With RPBE//rev-vdW-DF2, we obtain for the surface step NH3* + O* → NH2* + OH* on the Al/Cu-terminated (001) surface of η2-CuAl, indexed with b < c < a (remark: a lower minimum lies just before the saddle) an E_a relative to separately adsorbed reactants of 0.05 eV.

Calculations on the reaction acac* + NH3* → Hacac* + NH2* on Ir(100) (Hacac: acetylacetone (enol), acac: acetylacetonate) with r2SCAN+rVV10//rev-vdW-DF2 (remark: the same calculation in rev-vdW-DF2 missed its lab check) yield an E_a relative to separately adsorbed reactants of 1.01 eV.

Calculations on the reaction ZrCp2Cl2* + Al(CH3)2* → ZrCp2Cl* + Al(CH3)2Cl* on Al-terminated D023-ZrAl3(110) with RPBE//rev-vdW-DF2 (remark: only an estimate, as no saddle converged) yield an E_a relative to separately adsorbed reactants of 0.71 eV.

With RPBE//rev-vdW-DF2, we obtain for the reaction Hf(N(CH3)2)3(NH)* + H* → Hf(N(CH3)2)2(NH)* + HN(CH3)2* on Hf/N-terminated HfN(100) (remark: a much lower path may exist) an E_a relative to separately adsorbed reactants of 2.25 eV.